First-principles data

r²SCAN predicts that Si substituting for B in AlBN2 (space group Pmc21) (1 in 16) has a total spin magnetic moment of the cell of 1 μB and a largest atomic spin magnetic moment of 0.078 μB.
GGA-PBE predicts that a neutral Al vacancy (site 1 of 2) in Al2BAs3 (space group P3m1) (24-atom cell) (remark: doubtful) has a total spin magnetic moment of the cell of 0.204 μB and a largest atomic spin magnetic moment of 0.043 μB.